Crystal	Symmetry	Theory	Colour CIELAB (L*)	Colour CIELAB (a*)	Colour CIELAB (b*)	Colour CIELAB (C*)
La3Rh4Ga2	C2/m	r2SCAN meta-GGA	78	0.00	1	1
CaFeRuGe2	I-4m2	r2SCAN meta-GGA	74	-1	2	2
Ti2Zr6Hf	No. 191	r2SCAN meta-GGA	80	0.00	-2	2
Zr6SiTe2	No. 189	r2SCAN meta-GGA	82	-1	17	17